DFT results

## Sr₂ZrSnO₆ in I4/m, No. 87
PBE0@PBE results
computed min. direct gap: 6.785 eV